Calculated properties

single In atom on unsupported monolayer hexagonal BN with one B vacancy at 6% equibiaxial tensile strain / rev-vdW-DF2 on r2SCAN+rVV10 geometries (remark: the same calculation in r2SCAN+rVV10 missed its lab check) / E_ads at the most favorable site, referenced to the isolated atom, positive for binding 6.91 eV / ΔETS for atom permeation, referenced to the gas-phase atom -6.90 eV / energy relative to an adatom on the pristine sheet at its deepest site -6.55 eV / energy relative to an adatom on the pristine sheet at the transition state for passing through -6.54 eV
N2O on hydroxylated monoclinic HfO2(001) with 7.6 bridging OH per nm², undissociated, 0.95 molecules/nm² / HSE06-D3//r2SCAN+rVV10 (remark: not checked against measurements) / energy of adsorption, negative when adsorption is favorable -0.34 eV
5-atom magnesium cluster supported on β-Si3N4(10-10) bearing 4.5 NH2 and 4.5 NH per square nanometre, lowest total energy among the structures sampled, no cluster-surface reaction / GGA-PBEsol (remark: the same calculation in r2SCAN+rVV10 missed its lab check) / Eb/n relative to isolated adatoms (positive = attractive) 0.56 eV / energy per atom above the bulk-metal reference 0.90 eV / cluster binding energy per atom with respect to atoms in vacuum (> 0 if bound) 0.82 eV / splitting energy into 3-atom + 2-atom adsorbed clusters 1.37 eV
R3m γ-InSe with 3.12% Cl_Se (Cl concentration 5.3×10²⁰ cm⁻³), layered bulk, ordered neutral dopant array, site with 3 nearest In in its layer's upper half along z, undoped-host r2SCAN+rVV10 cell, no SOC / TASK on r2SCAN+rVV10 geometries (remark: not checked against measurements) / rigid-band EF − E_CBM of the pure host at equal electron concentration 0.687 eV / rigid-band DOS at EF of the host at the same n-type carrier concentration 4.5e+21 per eV per cm³
rhombohedral LaAlO3 [R-3c], Cu_{Al} center / DD-RSH-CAM (remark: this charge state isn't settled) / d_min(Cu–O), q = +2 1.92 Å / distance of the Cu atom from the lattice site, charge +2 0.04 Å / d_min(Cu–O), q = +1 1.92 Å / distance of the Cu atom from the lattice site, charge +1 0.03 Å / d_min(Cu–O), q = 0 1.94 Å / distance of the Cu atom from the lattice site, charge 0 0.00 Å
a-InGaZnO (In:Ga:Zn = 2:3:1), Zn atom (neighbours O at 1.92, 1.99, 2.05 and 2.45 Å; H at 1.72 Å; nearest metal Ga at 2.99 Å; 1.72 Å from the defect) at an O vacancy holding one H (charge 0; as H on metal; the missing O was bonded to 2 In, 1 Ga and 1 Zn; nearest metals In at 2.0 Å, Zn at 2.2 Å, Ga at 2.4 Å, In at 2.9 Å and Ga at 3.5 Å) / r2SCAN meta-GGA (remark: not checked against measurements; a learned potential made the glass; it may ionize in a larger cell; the isotropic part lacks core polarization; this form is never the stable one in HSE06) / A_iso(⁶⁷Zn) 12.3 MHz / smallest-magnitude ⁶⁷Zn A-tensor principal component 10.3 MHz / principal ⁶⁷Zn HFCC (middle in magnitude) 11.1 MHz / largest-magnitude ⁶⁷Zn A-tensor principal component 15.5 MHz
ZrSiO4 in non-crystalline form, one H2O molecule, at one cell's bottleneck, in a ring of 1 Zr, 6 Si and 7 O atoms, centred 1.88 Å from the nearest atom of the undisturbed glass, closest contact H to O 1.92 Å, at the transition state / r2SCAN+rVV10 (remark: a learned potential made the glass; for the intact gas, which may also react with the glass; a lower path may be missing) / guest harm. vib. freq. (highest, glass fixed) 3680 1/cm / 2nd highest harmonic frequency of the guest (host atoms fixed) 3500 1/cm / 3rd highest harmonic vibrational wavenumber of the guest in the rigid glass 1620 1/cm / 4th highest harmonic eigenfrequency of the guest with the glass immobilised 840 1/cm / 5th highest harmonic eigenfrequency of the guest with the glass immobilised 670 1/cm / 6th highest harmonic eigenfrequency of the guest with the glass immobilised 440 1/cm
the reaction SiHI3* → SiHI2* + I* on Co/Si-terminated CoSi2(110) / optB88-vdW//rev-vdW-DF2 (remark: the same calculation in rev-vdW-DF2 missed its lab check; an earlier saddle may be higher; it probably has a faster way to split; no saddle, and the path may rise further) / E_max(proposed path) − E(adsorbed reactant) 0.21 eV / E_max(proposed path) − E(gas-phase reactant) -0.94 eV
hafnon (HfSiO4), nearest-neighbor B_{Si}–N_{O} pair, charge -1, spin 1/2, about Cs symmetry, nucleus: Si with 4 O at 1.62 to 1.63 Å, 4.12 Å from the atom with the most spin / HSE06 hybrid DFT (remark: the isotropic part lacks core polarization) / Si-29 contact hyperfine constant 1.01 MHz / ²⁹Si anisotropic HFCC A_aniso (A∥ = A_iso + 2A_aniso) -0.20 MHz
near-interface Si vacancy in SiO2/Si(111), 1.5 Å into the Si from interface 2, at a site bonded to 4 Si / HSE06 hybrid DFT (remark: one site in one model; includes a wider rearrangement of the stack; the carrier is trapped on other atoms nearby; this method missed its lab check) / vertical (Franck–Condon) transition level from charge state 0 to -1, above EV of Si 1.23 eV / E(q = -1, geometry of q = 0) − E(q = -1, relaxed geometry) 0.17 eV / vertical (Franck–Condon) transition level from charge state -1 to 0, above EV of Si 0.87 eV / E(q = 0, geometry of q = -1) − E(q = 0, relaxed geometry) 0.19 eV / configuration-coordinate difference ΔQ between the 0 and -1 charge states 2.7 amu^½ Å
initially clean GaAs(110) with 0.7 adsorbed HCl molecules per nm², lateral cell area of 1.35 nm² / r2SCAN+rVV10 / mean atoms-in-molecules (AIM) charge by Bader partitioning for added Cl with Ga coordination number 1 -0.63 e / d_Cl-Ga (avg.), added Cl bound to 1 Ga 2.186 Å
zero-bias MIM junction of FE ZrO2(001) (Pca2_1) with Mo(110) on both sides, 8 cation planes thick, bcc Mo strained to fit the film, abrupt single-domain model, polarization counted from cubic fluorite, with 1/2 O removed for each outermost cation at its top interface, polarized away from the top interface / LDA on r2SCAN+rVV10 geometries (remark: not checked against measurements) / Φn(top interface) − Φn(stoichiometric top interface) -0.07 eV
amorphous indium gallium oxide with an atomic In:Ga ratio of 1:1, O atom (neighbours Ga at 1.91 Å (which has 4 O), Ga at 1.97 Å (5 O), In at 2.11 Å (5 O)), defect-free, melt-quenched sample 7, broadened by 1 eV, energy scale aligned to the experimental peak of ZnO / r2SCAN with half a core hole (remark: not checked against measurements; a learned potential made the glass) / σ_peak (O K-edge absorption, 1st of 4 peaks) 1.09 Mb / O K-edge absorption cross section at the 2nd of 4 peaks 0.78 Mb / oxygen K-edge X-ray absorption cross section at peak 3 of 4 1.04 Mb / O K-edge XAS peak cross-section (peak 4 of 4) 0.51 Mb
InSb (F-43m) with Si replacing 3.12% of the In atoms (4.5×10²⁰ cm⁻³), neutral dopants in a periodic supercell, lattice constants fixed at the undoped r2SCAN+rVV10 values, without SOC / TASK on r2SCAN geometries (remark: not checked against measurements) / impurity potential seen by electrons 0.74 eV from EC at a crystal momentum transfer of 0.83 Å⁻¹ (rms matrix element × V_cell) 240 eV Å³
initially bare 4H-SiC(11-20) after adsorption of 7.5 Cl per nm², removal of one surface atom as SiCl4(g), lateral cell area of 1.07 nm² / rev-vdW-DF2//r2SCAN+rVV10 (remark: not checked against measurements; an upper bound) / E_rem, lowest value among the sites found, any ligands sourced from the surface 2.86 eV
the reaction MoF6* → MoF5* + F* on Mo(321) precovered with 5.4 CH3 per nm², 1.11 nm² cell / harmonic transition-state theory on optB88-vdW//rev-vdW-DF2 (remark: the same calculation in rev-vdW-DF2 missed its lab check on clean surfaces' barriers; it may split as it lands; may be too fast, as any rise to the separated fragments isn't counted; further bonds break past the saddle) / log10 of the forward rate constant in s⁻¹ at 200 °C 12.5 / log10 of the forward rate constant in s⁻¹ at 300 °C 12.5 / log10 of the forward rate constant in s⁻¹ at 400 °C 12.5
lone cadmium atom on a free-standing one-layer 1T-SnS2 membrane with one missing S atom in the top face / r2SCAN+rVV10 (remark: not checked against measurements; may not be converged; a trap on the path costs more to leave; from below, a trap on the path costs more to leave) / top-to-bottom penetration barrier (Eb) from the as-landed adsorbed state 1.08 eV / Ea for penetration of the sheet from below, from the landing site 0.79 eV
α-cristobalite SiO2(101) slab bearing 4.9 single silanols (≡Si-OH) per square nanometer of surface, band of the antisymmetric N-C stretch of CH3 bonded to N (mixed with the rock of CH3 bonded to N; the lower in wavenumber of 2 such; one mode per cell) at the reacting site after the step O-H* + HfCp(NMe2)3 → O-Hf(NMe2)3* + CpH, lateral cell size 1.6 nm² / rev-vdW-DF2 (remark: not checked against measurements; the product may have lower forms) / IR intensity per cell with the field normal to the surface 11 km/mol
gaseous In(SiF3)F2 / ωB97X-D3(BJ) / dipole moment μ 2.52 D
diamond cubic Si, nearest-neighbor Sn_{Si}–Te_{Si} pair, net spin moment: 1 μB for charge +1, 0 μB for charge 0 / r2SCAN meta-GGA (remark: depends on the cell's size; such values missed their lab check) / luminescence band width at 0 K for capture of an electron by the defect with charge +1 0.04 eV / emission FWHM at 0 K for hole capture in charge state 0 0.04 eV
the aqueous oxidation of the Si-C bond of SiF3-CH2SiH3 (a cluster model of SiC or SiCO) by H2O2, 3 further explicit waters, etchant at 1 mol/L, multistep oxidation / ωB97M-V/SMD//B3LYP-D4 (remark: this method missed its lab check; probably too high, as this functional overestimates saddles with a long O-O bond) / Gibbs energy of the second transition state relative to the separated reactants (Si-O forms, C-O forms, Si-C breaks, O-O breaks and H transfer, 25 °C) 132.3 kJ/mol
gaseous dmae, name: 2-dimethylaminoethoxyl radical / G0W0@ωB97X-D3(BJ)//ωB97X-D3(BJ) (remark: not checked against measurements) / vertical ionization energy from occupied level 13 (counted from the HOMO, degenerate levels as one) 15.2 eV / vertical ionization energy from occupied level 14 (counted from the HOMO, degenerate levels as one) 15.8 eV / vertical ionization energy from occupied level 15 (counted from the HOMO, degenerate levels as one) 16.1 eV / vertical ionization energy from occupied level 16 (counted from the HOMO, degenerate levels as one) 16.5 eV / vertical ionization energy from occupied level 17 (counted from the HOMO, degenerate levels as one) 16.8 eV / vertical ionization energy from occupied level 18 (counted from the HOMO, degenerate levels as one) 19.2 eV
all-amorphous HfO2-on-In3GaZn2O8 stack, Hf atom (bonded to 7 O at 2.05 to 2.52 Å; 4.7 Å from the defect's centre; 0.7 Å into the amorphous HfO2 from the interface) at an O vacancy with added H (charge +3; 1.1 Å into the amorphous In3GaZn2O8 from the interface) in a stack / HSE06 ΔSCF (remark: atoms' shifts narrowly missed their lab check; one small model of the interface; includes a wider rearrangement of the stack; atoms move off their sites; the passivant doesn't stay bonded at the defect; the frozen core made Hf's shifts 21% too large in test molecules) / Hf 4f chemical shift from the average binding energy in the bulk-like region of the amorphous HfO2 in the absence of the defect 0.82 eV
WOCl3I + HI → WOCl2I2 + HCl (gas-phase protonolysis) / ωB97X-D3(BJ) / R_W–Cl (reacting bond in reactant 1) 2.28 Å / Mayer bond order in reactant 1 of the W–Cl bond involved in the reaction 1.09 / q_Hirshfeld(W) in the first reactant 0.63 e / second reactant's reacting H–I bond length 1.61 Å / MBO of the reacting H–I bond in reactant 2 0.99
P_Zr substitutional defect in amorphous Ru50Zr50, sample mean, one value per site / r2SCAN meta-GGA (remark: not checked against measurements; a learned potential made the glass; only 1 site gave a value; sites were chosen for an easy hop of the host's atom) / hopping barrier to a neighbouring vacant Zr site 0.17 eV
product complex of the gas-phase protolysis Rh(hfac)(CO)2 + H2O2 → Rh(OOH)(CO)2 + Hhfac, singlet; Hhfac: hexafluoroacetylacetone (enol), hfac: hexafluoroacetylacetonate / PW6B95-D3(BJ)//ωB97X-D3(BJ) (remark: not checked against measurements) / enthalpy relative to the separated reactants at 298 K 59.8 kJ/mol
fluorinated α-Al2O3(0001), with 10.2 F per nm², ligand transfer F* + BBr3 → Br* + BFBr2, which hands Br to a top Al atom (originally bonded to 2 O and 2 F), 1.37 nm² cell / rev-vdW-DF2//r2SCAN+rVV10 (remark: r2SCAN+rVV10 missed its lab check on barriers; no saddle was found; the starting site has a lower form) / max_(i<j) (Ej − Ei) along the reaction path, including desorption 0.31 eV
amorphous Ga-Zn oxide (Ga:Zn = 5:1), O atom (bonded to 2 Ga and 1 Zn; 3.63 Å from the defect) at interstitial H (charge -1; as a hydroxyl; nearest metals Ga at 2.5 Å, Ga at 2.8 Å, Ga at 2.8 Å, Ga at 2.8 Å and Zn at 3.2 Å) / r2SCAN meta-GGA (remark: not checked against measurements; a learned potential made the glass; metals trap two of the electrons; without the cell's charged background, about 0.2 eV higher per unit of positive charge; with the core hole its sign may differ) / initial-state chemical shift of the O 1s binding energy from its mean in the defect-free film -0.21 eV / initial-state ΔBE(O 1s) vs. the same atom without the defect -0.10 eV
reaction HfCp2* → Hf(cyclo[CCHCHCHCH])(Cp)* + H* on Si-terminated HfSi(210) (axes b < c < a) / r2SCAN+rVV10//rev-vdW-DF2 (remark: this method puts whole depositions too far uphill) / ΔE of reaction with adsorbates at infinite separation -0.60 eV
amorphous indium zinc oxide with an atomic In:Zn ratio of 1:1, O atom (bonded to 1 In and 3 Zn; 3.97 Å from the defect) at interstitial H (charge -1; as H on metal; nearest metals Zn at 1.6 Å, In at 1.9 Å, Zn at 2.2 Å, In at 3.2 Å and In at 3.2 Å) / r2SCAN meta-GGA (remark: such values missed their lab check; a learned potential made the glass; usually not the lowest form at this charge; the sign means little, as η is near 1) / ¹⁷O C_Q 1.73 MHz / asymmetry parameter η of the electric field gradient tensor 0.90
B1 MgO, nearest-neighbor Li_{Mg}–Na_{Mg} pair, charge -1, spin 1/2, about Cs symmetry, nucleus: Mg with 6 O at 2.03 to 2.14 Å, 2.03 Å from the atom with the most spin / HSE06 hybrid DFT (remark: HSE06, which gave the structure, may spread the hole too far; the isotropic part lacks core polarization) / smallest-magnitude principal value of the ²⁵Mg hyperfine tensor 3.12 MHz / ²⁵Mg principal hyperfine coupling constant of intermediate magnitude 4.52 MHz / principal value of A(²⁵Mg) with the greatest magnitude 4.57 MHz
amorphous indium zinc oxide with an atomic In:Zn ratio of 1:5, O atom (bonded to 4 Zn; to 1 In and 3 Zn without the defect; 2.85 Å from the defect) at interstitial H (charge -1; as a hydroxyl; nearest metals Zn at 2.4 Å, Zn at 2.4 Å, Zn at 2.7 Å, Zn at 2.7 Å and Zn at 3.0 Å) / HSE06 on r2SCAN geometries (remark: such values missed their lab check; a learned potential made the glass; it may ionize in a larger cell; metals trap two of the electrons, and in HSE06 such forms are almost never as stable as charge +1; includes a lasting rearrangement of the glass) / ¹⁷O C_Q 1.40 MHz